Computed values

We ran r2SCAN on CaInAl [P-6m2] and found that its Im ε_inter at ħω = 0.5 eV is 41, its Im ε_inter at ħω = 0.75 eV is 8.4, its Im ε_inter at ħω = 1 eV is 4.1, its Im ε_inter at ħω = 1.25 eV is 6.3, its Im ε_inter at ħω = 1.5 eV is 16 and its Im ε_inter at ħω = 2 eV is 25.
We ran r2SCAN on NaBi2OsO6 [R3] and found that its separation of the two highest valence bands in the VBM spin channel is 0.15 eV.
When Y2Co5Ni12 [R-3m] is calculated with r2SCAN, the volume magnetization μ0M is 0.76 T and the DOS spin polarization at EF is -63 %.
We ran r2SCAN on Mn7GaN2 [P4/mmm] and found that its average volume per atom is 12.5 Å³/atom.
We ran HSE06 on Ni2Mn3Fe(PO4)6 [P1] and found that its calculated minimum direct energy gap is 2.12 eV.
When Sr2ScGaO5 [Ima2] is calculated with r2SCAN shifted to the HSE06 gap, the lowest photon energy with direct absorption coefficient α_dir ≥ 1 μm⁻¹ is 5.12 eV, the calculated absorption onset energy minus bandgap is 0.62 eV, the lowest photon energy with direct absorption coefficient α_dir ≥ 10 μm⁻¹ is 5.85 eV, the α_direct at λ = 589 nm is 0.00 per μm and the photovoltaic efficiency limit of a 0.5 μm film from direct optical transitions is 0.0 %.
When HfTaGe [Pnma] is calculated with r2SCAN, the volume-normalized absorption cross section of a small nanosphere in water (400–700 nm) is 13 μm²/μm³ and the volume-normalized absorption cross section of a small nanosphere in water (700–1350 nm) is 5.0 μm²/μm³.
When HfPd6Cu [P4/mmm] is calculated with r2SCAN, the density of states at the Fermi level is 0.67 per eV per atom.
When AgAuSn3 [C2/c] is calculated with r2SCAN, the average volume per atom is 23.6 Å³/atom.
When CaSbSe2F [P4/nmm] is calculated with HSE06, the calculated Eg (with SOC) is 0.10 eV.
We ran r2SCAN on Y3Ag4Sn4 [Immm] and found that its principal EFG component Vzz at the Ag site is -3.09 ×10²¹ V/m² and its EFG asymmetry (Ag) is 0.32.
When Sn5Ge3Br16 [Cm] is calculated with r2SCAN+rVV10, the calculated spin-orbit-corrected direct band-gap energy is 2.58 eV.